| crystal | symmetry | theory | formation enthalpy [eV per atom] |
|---|---|---|---|
| tetragonal CsAgBr2 | #119 | r2SCAN+rVV10 | -1.23 |
| rhombohedral YCoH6 | #166 | DFT (r2SCAN) | -0.41 |